Task: estimate the r2SCAN+rVV10 result for Ba3CeTh2As6 (space group C2/m).
Answer: distance to the convex hull 10 meV/atom, cohesion energy 5.06 eV atom⁻¹, volumetric mass density 6.47 g/cm³ and formation enthalpy with spin-orbit coupling -1.557 eV atom⁻¹

Task: estimate the r2SCAN+rVV10 shifted to the HSE06 gap result for C5H8O5Zn (space group P21/c).
Answer: n (λ = 589 nm, E at 27° to a) 1.55, refractive index at 589 nm for light polarized along b 1.65 and refractive index n for 589 nm light polarised at 15° to the c axis 1.66

Q: What does DFT-r2SCAN give for BaCu2TiS4 (space group I222)?
A: The formation energy from the elements is -1.28 eV atom⁻¹.

Task: estimate the DFT-r2SCAN result for Sc4Ta2In3N3 (space group C2/c).
Answer: average QTAIM charge of Sc 1.57 e, average QTAIM charge of Ta 1.12 e, average QTAIM charge of In -0.90 e and average QTAIM charge of N -1.93 e

Q: What does DFT-r2SCAN give for YPd2In2 (space group P21/m)?
A: The elastic stiffness C11 is 179 GPa, the elastic stiffness C12 is 65.7 GPa, the elastic stiffness C13 is 65.2 GPa, the elastic stiffness C22 is 150 GPa, the elastic stiffness C23 is 74.2 GPa and the elastic stiffness C33 is 136 GPa.

Task: estimate the r2SCAN+rVV10 result for CsPSeS2 (space group Immm).
Answer: electron effective mass 1.20 m_0

Task: estimate the DFT-r2SCAN result for YAgPd6O8 (space group Pm-3).
Answer: formation energy from the elements -1.06 eV atom⁻¹

Q: What does DFT-r2SCAN give for Ba2NiAu6Ge (space group R-3m)?
A: The 5p-projected electron count per Ba site in the occupied bands is 6.0, the E_F-referenced center of mass of the occupied Ba 5p partial DOS is -14.23 eV, the 3d-projected electron count per Ni site in the occupied bands is 9.0, the E_F-referenced center of mass of the occupied Ni 3d partial DOS is -1.41 eV, the 5d-projected electron count per Au site in the occupied bands is 9.8 and the E_F-referenced center of mass of the occupied Au 5d partial DOS is -4.65 eV.

Task: estimate the DFT-r2SCAN result for AgHfF5 (space group Immm).
Answer: c-axis hole effective mass 1.2 m_0, effective mass of holes in the a direction 9.5 m_0 and effective hole mass parallel to b 44 m_0

Q: What does DFT-r2SCAN give for Heusler Ni2CuSb?
A: The formation energy from the elements is -0.06 eV atom⁻¹.

Task: estimate the DFT-r2SCAN result for Mg4AuSn3 (space group P4/mmm).
Answer: 5d-projected electron count per Au site in the occupied bands 9.8, E_F-referenced center of mass of the occupied Au 5d partial DOS -5.06 eV, 5s-projected electron count per Sn site in the occupied bands 1.7, E_F-referenced center of mass of the occupied Sn 5s partial DOS -7.19 eV, 5p-projected electron count per Sn site in the occupied bands 3.3 and E_F-referenced center of mass of the occupied Sn 5p partial DOS -3.10 eV

Task: estimate the r2SCAN+rVV10 result for PdF4 (space group Cmce).
Answer: ρλ along the worst axis 237 ×10⁻¹⁶ Ω m²

Task: estimate the DFT-r2SCAN result for CuInS2 (space group R3m).
Answer: compression modulus 68 GPa
Experimentally, CuInS2 (chalcopyrite, I-42d) has a bulk modulus of 71.1 GPa.

Q: What does DFT-r2SCAN give for Sr3Cu2Sc2O5S2 (space group I4/mmm)?
A: The electric field gradient (EFG) V_zz at copper nuclei is 1.15 ×10²¹ V/m², the Cu quadrupolar asymmetry parameter η_Q is 0.00, the absolute value of eQV_zz/h at the copper nucleus is 6.11 MHz, the position of the highest-frequency peak in the copper NQR spectrum is 3.05 MHz, the electric field gradient (EFG) V_zz at scandium nuclei is 6.97 ×10²¹ V/m² and the Sc quadrupolar asymmetry parameter η_Q is 0.00.

Task: estimate the r2SCAN+U result for AgMn(SO4)2 (space group C2/m).
Answer: 2p-projected electron count per O site in the occupied bands 4.9 and O 2p-band center vs. VBM (occupied states) -4.21 eV

Task: estimate the DFT-r2SCAN result for Pd4PtCu (space group P2/m).
Answer: nearest-neighbour Pd–Cu distance 2.69 Å and nearest-neighbour Pd–Pt distance 2.70 Å

Q: What does r2SCAN shifted to the HSE06 gap give for Cu2ZrSn2S5 (space group C2/m)?
A: The calculated optical absorption onset relative to E_g is 0.86 eV, the direct absorption edge (α = 10 μm⁻¹) is 2.01 eV, the direct optical absorption coefficient α at λ = 589 nm is 14 per μm and the maximum theoretical PV efficiency for a 0.5-micrometer-thick absorber (direct absorption only) is 10.9 %.

Task: estimate the r2SCAN shifted to the HSE06 gap result for SrCaN2 (space group C2/m).
Answer: zero-frequency electronic refractive index 2.48, optical permittivity ε_opt 6.16, refractive index at 589 nm 1.97, Δn(λ → ∞) 0.245, birefringence at 589 nm 1.146 and direct absorption edge (α = 1 μm⁻¹) 1.36 eV

Task: estimate the r2SCAN+U result for Gd4Cr4O11 (space group P1).
Answer: m_e* (DOS) 3.2 m_0, effective density of states for electrons at T = 300 K 1.4e+20 cm^-3, energy separation to the next conduction band of the same spin 0.09 eV, separation between the spin-up and spin-down conduction band minima 0.01 eV, hole mass 2.4 m_0 and m*_DOS,h 5.6 m_0

Task: estimate the r2SCAN+rVV10 result for Ca4AsTe2Br (space group P2/m).
Answer: electron effective mass 0.41 m_0

Q: What does DFT-r2SCAN give for Y2Au3Al4Si2 (space group Cmmm)?
A: The closest Si–Si contact distance is 2.40 Å, the nearest-neighbour Au–Si distance is 2.41 Å, the nearest-neighbour Au–Al distance is 2.57 Å and the nearest-neighbour Y–Si distance is 3.07 Å.

Task: estimate the DFT-r2SCAN result for KSr3PtO6 (space group R-3c).
Answer: Curie temperature T_C 134 K, T_MFA 183 K, T_CW 183 K and magnon band width 189 meV

Task: estimate the DFT-r2SCAN result for SrBi4Cu3O12 (space group Im-3).
Answer: atomic volume 13.4 Å³ per atom

Q: What does DFT-r2SCAN give for LaBi2O4Br (space group P4/mmm)?
A: The 5d-projected electron count per La site in the occupied bands is 1.1, the La 5d-band center vs. VBM (occupied states) is -2.61 eV, the 4f-projected electron count per La site in the occupied bands is 0.2, the La 4f-band center vs. VBM (occupied states) is -1.39 eV, the 6s-projected electron count per Bi site in the occupied bands is 1.7 and the Bi 6s-band center vs. VBM (occupied states) is -8.31 eV.